Within PBE0-D3(BJ)//ωB97X-D3(BJ), the gas-phase dissociative ionization e⁻ + Ir(dmae)2 → Ir(dmae) + dmae⁺ (rearranged) + 2 e⁻ (dmae: 2-dimethylaminoethoxo) (remark: not checked against measurements) is found to have a thermodynamic energy threshold E$_{thr}$ at 0 K of 10.64 eV. Within rev-vdW-DF2, SiH$_{2}$ on the bare TiN(100) surface (molecular adsorption, coverage 0.86 nm⁻²) (remark: the same calculation in r2SCAN+rVV10 missed its lab check) is found to have an adsorption energy, defined as E(adsorbate/surface) − E(surface) − E(free adsorbate) of -2.77 eV. Within binary-encounter-Bethe (BEB) theory on Hartree-Fock orbitals with an ωB97M-V threshold, gaseous SnH2F (name: fluorodihydridotin) (remark: not checked against measurements) is found to have a total electron-impact ionization cross section at 70 eV of 5.35 Å², a total electron-impact ionization cross section at 100 eV of 5.18 Å², a total electron-impact ionization cross section at 200 eV of 4.12 Å², a total electron-impact ionization cross section at 500 eV of 2.45 Å² and a total electron-impact ionization cross section at 1000 eV of 1.49 Å². An H atom (neighbours In at 1.80 Å (which has 4 O), In at 2.22 Å (5 O); nearest O at 2.63 and 2.67 Å) at an O vacancy holding one H (charge +1; as H on metal; the missing O was bonded to 2 In and 2 Zn; nearest metals In at 2.0 Å, Zn at 2.2 Å, In at 2.2 Å, Zn at 2.3 Å and Ga at 3.4 Å) in amorphous InGaZnO4 of low density (5.24 g/cm³) was studied in HSE06 on r²SCAN geometries (remark: such values missed their lab check, which had only other elements; a learned potential made the glass), where its quadrupolar coupling C_Q(²H) equals 0.048 MHz and its EFG asymmetry parameter η equals 0.26. Within r²SCAN-D4//PBE0-D3(BJ), the gas-phase reaction MoO2F2 + SiH4 → MoO2HF + SiH3F (remark: not checked against measurements) is found to have a single-step enthalpy of the transition state relative to separated reactants at 298 K of 65.8 kJ/mol. wurtzite Al$_{0.75}$Sc$_{0.25}$N alloyed with Zn and Si at 2.08% and 2.08% of the cation sites, respectively (zero stress, one Al$_{34}$Sc$_{12}$SiZnN$_{48}$ special quasirandom structure (SQS)) was studied in r²SCAN+rVV10, where its static dielectric constant perpendicular to c at fixed strain equals 9.14 and its static dielectric constant along c at fixed strain equals 11.96. Within DFT (r2SCAN), an O atom (bonded to 4 In; 3.59 Å from the defect) at interstitial H (charge -1; as a hydroxyl; nearest metals Zn at 2.3 Å, Zn at 2.4 Å, In at 2.5 Å, In at 2.7 Å and In at 3.3 Å) in amorphous In-Ga-Zn-O (In:Ga:Zn = 2:1:2) (remark: not checked against measurements; a learned potential made the glass; metals trap two of the electrons, and in HSE06 such forms are almost never as stable as charge +1; includes a lasting rearrangement of the glass; without the cell's charged background, about 0.2 eV higher per unit of positive charge; with the core hole its sign may differ) is found to have an initial-state O 1s core-level shift (CLS) from the mean O binding energy in the defect-free film of -0.14 eV and an initial-state O 1s core-level binding energy shift relative to the same atom in the defect-free structure of -0.49 eV. Within HSE06 on r²SCAN+rVV10 geometries, the 180° domain wall on (010) in polar orthorhombic (Pca21) HfO$_{2}$ (biaxially strained by -1% across the polar direction, tetragonal pattern kept, polar layers in register) (remark: not checked against measurements) is found to have a calculated band gap E$_{g}$ (of a single domain, on the supercell's k-mesh) of 6.13 eV, a calculated band gap E$_{g}$ (with the walls, on the supercell's k-mesh) of 6.02 eV, a valence band edge relative to the single-domain value of 0.14 eV and a conduction band minimum relative to that of a single domain of 0.02 eV. A Ga atom (bonded to 4 O; 3.12 Å from the defect) at an O vacancy holding two H (charge 0; as two H on metals; the missing O was bonded to 3 In; nearest metals In at 1.7 Å, In at 2.3 Å, In at 2.3 Å, In at 3.1 Å and In at 3.6 Å) in amorphous In-Ga-Zn-O (In:Ga:Zn = 10:1:1) was studied in DFT (r2SCAN) (remark: such values missed their lab check; a learned potential made the glass; the sign means little, as η is near 1), where its ⁷¹Ga quadrupole coupling constant (C_Q) equals -14.1 MHz and its EFG asymmetry parameter η equals 0.96. An N atom (in C2H8NSi; bonded to 2 C and Si, and to Si of the surface) of reacted SiH3(NMe2) (split into C2H8NSi (on Co and Si) and H (on Co and Si)) on bare CoSi$_{2}$(111) slab whose topmost trilayer is Si–Co–Si (adsorbed at a surface density of 0.91 × 10¹⁴ per cm²) was studied in RPBE ΔSCF on r²SCAN+rVV10 geometries (remark: its lab check passed, but had no case like this; other products may be lower), where its Fermi-referenced N 1s XPS binding energy calibrated to a single measured peak equals 399.36 eV. The etch step *AlF + HF(g) → *AlF-F + H (on 1 O) (HF splitting its H-F bond) on amorphous Al2O3 with 7.2 F per nm² (at a site with one Al that starts bonded to F at 1.78, O at 1.80, O at 1.88, O at 1.88 and O at 1.88 Å, 1.11 nm² cell) was studied in r²SCAN+rVV10 (remark: a surface atom is also pulled from its site; one patch of a glass that a learned potential made; one site of one small amorphous model; the surface is metastable, as it has a lower form), where its change in outward dipole moment per cell from the initial surface to the adsorbed products equals -0.14 e Å. The reaction Si-CH3 + HCl → Si-Cl + CH4 of one molecule with one Si-CH3 bond in organosilicate glass (SiCOH) with two methyl groups to three Si (modelled as Si27C18O45H54) (at one 1.83 Å bond picked for a low transition state, with the attacked Si bonded to 3 O and 1 C, and the leaving C to 3 H and 1 Si at angles of 111°, 111° and 111° to the bond) was studied in r²SCAN on r²SCAN+rVV10 geometries (remark: the same calculation in r2SCAN+rVV10 missed its lab check on reaction energies; the glass is a bond-switching model), where its E$_{products}$ − E$_{reactants}$ (free molecule and empty glass as reactants, byproduct removed to the gas phase) equals -0.96 eV. A pair of substitutional aluminum atoms on the Rh sublattice of cubic Rh (elemental rhodium) in #225 (supercell of 108 sites, pair distance 4.66 Å, ideal sites 4.66 Å apart, 2 shared host neighbours) was studied in RPBE on rescaled r²SCAN geometries (remark: the same calculation in r2SCAN missed its lab check on indium's pairs in Cu and Ag), where its binding energy of the complex (positive if association is favoured) equals -0.026 eV. aqueous [Zn(NH3)6]²⁺ (octahedral, singlet) was studied in B3LYP-D4/C-PCM with 12 explicit outer waters, where its average Zn–N distance for coordinated ammonia equals 2.218 Å, its number of solute–outer water hydrogen bonds with the solute as donor equals 5 and its number of hydrogen bonds donated to the solute by outer-shell water molecules equals 0.00. Within LAK on r²SCAN geometries, an In atom (bonded to 5 O; 3.35 Å from the defect) at an O vacancy holding one H (charge -1; as H on metal; the missing O was bonded to 3 In and 1 Zn; nearest metals In at 1.7 Å, Zn at 2.1 Å, In at 2.5 Å, In at 2.6 Å and In at 3.4 Å) in amorphous In-Ga-Zn-O (In:Ga:Zn = 5:1:3) (remark: such values missed their lab check, which had only other elements; a learned potential made the glass; it may ionize in a larger cell; metals trap two of the electrons, and in HSE06 such forms are almost never as stable as charge +1) is found to have a C_Q (e²qQ/h) of ¹¹⁵In of -127 MHz. Within DFT (r2SCAN), Mg at the Al Σ3 (112)[1-10] symmetric tilt GB (fcc) (Al substitutional site, 1.1 Å off the boundary plane, 1 solute/0.78 nm²) (remark: this method missed its lab check) is found to have a ΔE$_{seg}$ (bulk Al substitutional reference, negative = exothermic segregation) of -0.21 eV. ABC-type thermal ALD of Mo on Mo(110) (A = MoOF$_{4}$, B = CH$_{3}$CH$_{2}$I, C = H$_{2}$) (doses: 10 Pa for 2 s then 100 Pa for 10 s then 100 Pa for 10 s, with 5 s purges) was studied in a mean-field microkinetic model on r²SCAN+rVV10//rev-vdW-DF2 (worse than guessing on published processes) (remark: this model missed its lab check; saturation is unsure, as dense layers rebuild the surface; no growth of Mo; that may be false, as this functional puts deposition too far uphill; not yet steady), where its net growth per cycle (GPC) of Mo at 300 °C equals 0.040 atoms/nm². Within DFT (r2SCAN), the fcc Cu(111) / CsCl-type OsSi(110) junction (listed from the bottom up, matched at 18:8 surface cells, strained by up to 1.5%, close-packed rows parallel) (remark: this method missed its lab check; an idealized interface) is found to have a work of adhesion between the lower Cu and the upper OsSi of 2.69 J/m2. Within PBE0-D3(BJ)//ωB97X-D3(BJ), gaseous AuCl(NH3) (name: amminechlorogold) (remark: not checked against measurements) is found to have a VIE of 9.04 eV, an adiabatic ionization energy of 8.98 eV, a vertical electron affinity of 0.46 eV, an EA_ad (anion is a loosely bound fragment complex) of 0.42 eV and a vertical detachment energy of the anion (weakly bound fragments) of 2.59 eV. A Cu atom occupying a Ge lattice site in alpha-germanium(II) selenide was studied in hybrid DFT (HSE06) (remark: this method missed its lab check), where its highest stable charge state equals 0.00 e and its lowest charge state that is stable equals -1 e. Within transition-state theory on optB88-vdW//r²SCAN+rVV10, methylsilane adsorbed on Ge(100) (2×1) reconstructed surface with every dimer atom capped by one H (supercell area of 1.28 nm²) (remark: not checked against measurements) is found to have a log10 k$_{des}$ (k$_{des}$ in s⁻¹) for desorption of the intact molecule at 150 °C of 12.4 and a log10 k$_{des}$ (k$_{des}$ in s⁻¹) for desorption of the intact molecule at 250 °C of 12.9. Within HSE06-D3(BJ) on r²SCAN+rVV10 geometries, an antiparallel bilayer of WSi2N4 on MoSi2N4 in AbBcBbA BaAcAaB stacking (site order bottom to top, uppercase = anion, coherently strained layers) (remark: not checked against measurements) is found to have a Δφ (electrostatic potential in vacuum, above minus below) of -0.2 mV. Within DFT (r2SCAN), orthorhombic intermetallic Al$_{2}$NiSc in #63 (r2SCAN-optimized geometry with lattice parameters a < c < b) is found to have a Sharvin conductance per unit area through the (111) plane of 0.521 ×10¹⁵ S/m². The etch step (*Si)2SiF2 + H2O(g) → (*Si)SiF2(OH) + *SiH (H2O breaking the Si-Si back bond; once the site has reacted with 1 F2) on F-terminated Si(111) (one F per surface Si atom) (in-plane cell area of 1.15 nm²) was studied in HSE06-D3(BJ)//r²SCAN+rVV10 with a ωB97M-V cluster correction (remark: not checked against measurements; an adsorbed atom starts beneath the surface), where its reactant adsorption energy (negative if bound) equals -0.33 eV. Within RPBE//r²SCAN+rVV10, bis(ethylcyclopentadienyl)ruthenium adsorbed on Ru(0001) slab carrying a complete H adlayer in the fcc hollows (supercell area of 1.01 nm²) (remark: not checked against measurements) is found to have an adsorption energy for molecular (undissociated) adsorption, negative if favorable of 0.28 eV. the vapor-phase abstraction reaction of NbI$_{5}$ with hydrogen atoms producing NbI$_{4}$ and HI was studied in r²SCAN-D4//ωB97X-D3(BJ) (remark: the same calculation in ωB97M-V missed its lab check on transition metals' reaction enthalpies), where its heat of reaction ΔH at 298 K equals -156.7 kJ/mol. a freestanding (001)-oriented nonpolar Pbcn Hf$_{0.5}$Zr$_{0.5}$O$_{2}$ thin film with a thickness of 5 cation layers (5.0 x 5.7 x 5.2 Å reference cell for hkl, interleaved Hf and Zr planes, uncovered surfaces) was studied in r²SCAN on r²SCAN+rVV10 geometries (remark: not checked against measurements), where its γ$_{surf}$ (mean of both faces) equals 1.73 J/m2, its energy with respect to the bulk monoclinic (P21/c) phase equals 715.0 meV per cation, its energy of the parent bulk crystal relative to the bulk monoclinic (P21/c) phase equals 107.5 meV per cation and its size of the vacuum-level shift from one face to the other equals 0.00 eV. Within binary-encounter-Bethe (BEB) theory on Hartree-Fock orbitals with an ωB97M-V threshold, gaseous GaClI (name: chloroiodogallium) (remark: not checked against measurements) is found to have a maximum total electron ionization cross section σ$_{max}$ of 11.2 Å² and an electron energy E$_{max}$ at peak ionization cross section of 61 eV. Within ωB97M-V//ωB97X-D3(BJ), the gas-phase reaction H2O + Si(NH2)(OSiH3)3 → NH3 + Si(OH)(OSiH3)3 (second reactant: a molecular model of an amino group on oxide; surface modeled: silicon oxynitride) is found to have a κ$_{Eck}$ at 100 °C for the highest-lying TS of 1, a κ$_{Eck}$ at 200 °C for the highest-lying TS of 1, a κ$_{Eck}$ at 300 °C for the highest-lying TS of 1 and a κ$_{Eck}$ at 400 °C for the highest-lying TS of 1. In2O3 (Ia-3) with Cl on 2.08% of the O sites (9.5×10²⁰ cm⁻³) (periodic array of neutral dopants, at the undoped r2SCAN lattice, no spin-orbit coupling) was studied in TASK on r²SCAN geometries (remark: the same calculation in HSE06 missed its lab check), where its Moss–Burstein shift from rigid-band filling of the pure host to the same electron concentration equals 1.128 eV, its optical mass m$_{opt}$ of the unperturbed host bands filled to the same electron concentration equals 0.397 m_e and its rigid-band unscreened plasma energy of the pristine host at equal electron density equals 1.82 eV. rutile-type TiO$_{2}$ ((100) film at +3% biaxial strain, space group Pnn2, the ideal rutile cell's axes) was studied in PBEsol on r²SCAN+rVV10 geometries (remark: not checked against measurements), where its average titanium Born charge along a equals 5.90 e, its site-averaged b-axis Born effective charge of titanium equals 6.46 e, its average Born effective charge of Ti along the c axis equals 7.03 e, its average oxygen Born charge along a equals -2.95 e, its site-averaged b-axis Born effective charge of oxygen equals -3.23 e and its average Born effective charge of O along the c axis equals -3.51 e. the aqueous oxidation of the Si-Si bond of Si(SiH3)(SnH3)(OH)-SiH3 (a cluster model of SiGeSn) by HO2⁻ (multistep oxidation in 1 M etchant with 3 extra explicit solvent waters) was studied in B3LYP-D4/C-PCM (remark: this method missed its lab check; a lower path may exist), where its G(top) − G(bottom) at 25 °C for the two points that set the ωB97M-V barrier equals 59.6 kJ/mol.